Simulation summary

ordered K0.5Li0.5BiO3 (No. 155); DFT (PBE); average volume per atom 15 Å³ per atom